Task: estimate the r²SCAN with HSE06 band edges result for the 6H-SiC(0001)/Ti$_5$Sn$_3$ interface (remark: this method failed its lab check).
Answer: Schottky barrier Φ$_n$ 0.66 eV and Schottky barrier Φ$_p$ 2.25 eV